DFT results

* AlGa7As8 [F-43m, cubic], point defect H_As, site 16e of an ordered alloy, 4 Ga neighbours, ⟨d⟩ = 2.46 Å: DD-RSH-CAM r_min(H–Ga), charge state q = +2 1.64 Å, off-center displacement of H (charge state +2) 0.68 Å, r_min(H–Ga), charge state q = 0 1.58 Å, off-center displacement of H (charge state 0) 0.95 Å, r_min(H–Ga), charge state q = -2 1.60 Å, off-center displacement of H (charge state -2) 1.12 Å